Task: estimate the r²SCAN + SOC result for K2UO4 (I4/mmm).
Answer: undoped conductivity over relaxation time (a, 900 K) 0.00061 ×10¹⁸ per Ω m s and undoped conductivity over relaxation time (c, 900 K) 3.8e-06 ×10¹⁸ per Ω m s

Task: estimate the HSE06 + SOC result for holes in Y3InO6 (Cmc21).
Answer: highest power factor over relaxation time (300 K) 15 ×10¹⁰ W/(m K² s), highest power factor over relaxation time (600 K) 22 ×10¹⁰ W/(m K² s) and highest power factor over relaxation time (900 K) 25 ×10¹⁰ W/(m K² s)

Q: What does r2SCAN meta-GGA give for AgBiMo2O8 (I-4)?
A: The largest shear thickness coupling k2 is 4.4 %, the largest clamped film e31f is 1.99 C/m² and the largest harvesting figure is 5.6 GPa.

Task: estimate the HSE06 + SOC result for electrons in Sn2P2Se6 (P21/c).
Answer: Seebeck coefficient at 600 K (doping 1e+18 per cm³) -585 μV/K, Seebeck coefficient at 600 K (doping 1e+19 per cm³) -387 μV/K, Seebeck coefficient at 600 K (doping 1e+20 per cm³) -190 μV/K and Seebeck coefficient at 600 K (doping 1e+21 per cm³) -44 μV/K

Task: estimate the HSE06 + SOC result for holes in GaSb-I.
Answer: Seebeck coefficient at 300 K (doping 1e+18 per cm³) 382 μV/K, Seebeck coefficient at 300 K (doping 1e+19 per cm³) 194 μV/K and Seebeck coefficient at 300 K (doping 1e+20 per cm³) 64 μV/K

Task: estimate the r2SCAN meta-GGA result for Nb2O5 (P212121).
Answer: elastic constant (C44) 49.8 GPa, elastic constant (C55) 51.0 GPa and elastic constant (C66) 24.2 GPa

Q: What does r2SCAN meta-GGA give for Ca2Ta2O7 (Cmc2_1)?
A: The spontaneous polarisation is 2.1 μC/cm², the switching barrier upper bound is 16.0 meV/atom, the polar well depth upper bound is 16.0 meV/atom, the ideal switching field upper bound is 141 MV/cm and the non-polar reference's energy above the crystal is 16.0 meV/atom.

Task: estimate the r2SCAN meta-GGA result for SrMg2Al2N4 (Cm).
Answer: powder d 4.18 pm/V, largest d with pump and harmonic polarised alike 7.18 pm/V and Miller ratio 0.075 pm/V